Calculated properties

With r²SCAN, we obtain for Co diffusion along the (10-12)[1-210] symmetric tilt grain boundary in hcp Ru (remark: this method missed its lab check) an Em(Co_Ru–V_Ru) along [1-210] of 2.55 eV, an Em(Co_Ru–V_Ru) along [10-1-1] of 2.64 eV and a Co interstitial(cy) migration barrier along [1-210] of 0.69 eV.